Computed values

Ga2SeS, neutral Se_Ga (next to 1 Ga, 1 S and 2 Se) in a sheet, 36-atom host supercell by GGA-PBE → thickness t measured between outermost atomic centres 5.615 Å, average outward breathing displacement of the defect's nearest neighbours 0.208 Å, maximum host-atom displacement Δr_max 0.646 Å
GeBiSbTe4, neutral V_Te (next to 3 Bi and 3 Ge) in a sheet, 28-atom host supercell by LDA → thickness t measured between outermost atomic centres 10.94 Å, average outward breathing displacement of the defect's nearest neighbours -0.076 Å, maximum host-atom displacement Δr_max 0.208 Å
GeS, neutral Ge vacancy in a sheet, 32-atom cell by GGA-PBE → thickness t measured between outermost atomic centres 2.911 Å, average outward breathing displacement of the defect's nearest neighbours 0.135 Å, maximum host-atom displacement Δr_max 0.402 Å
BiSbSeTe2, neutral V_Te (next to 2 Bi and 1 Sb) in a sheet, 20-atom host supercell by GGA-PBEsol → thickness t measured between outermost atomic centres 7.081 Å, average outward breathing displacement of the defect's nearest neighbours -0.094 Å, maximum host-atom displacement Δr_max 0.233 Å
GaSBr, As substituting for S in a sheet, 8.33% As by GGA-PBEsol → thickness t measured between outermost atomic centres 5.812 Å, ⟨d⟩ from the doped site to its 4 NNs 2.536 Å, ΔA_atom/A_atom -0.654 %
GaS, As substituting for S in a sheet, under +1.2% of biaxial strain in its plane, 25% As by GGA-PBE → thickness t measured between outermost atomic centres 4.823 Å, ⟨d⟩ from the doped site to its 3 NNs 2.455 Å, ΔA_atom/A_atom 0.000 %
Mo2S2SeTe, Fe substituting for Mo (next to 3 S, 2 Se and 1 Te) in a sheet, 12.5% Fe by GGA-PBEsol → thickness t measured between outermost atomic centres 3.469 Å, ⟨d⟩ from the doped site to its 6 NNs 2.375 Å, ΔA_atom/A_atom -0.281 %
AlN, neutral Al vacancy in a sheet, 32-atom cell by GGA-PBEsol → thickness t measured between outermost atomic centres 0.000 Å, average outward breathing displacement of the defect's nearest neighbours 0.089 Å, maximum host-atom displacement Δr_max 0.089 Å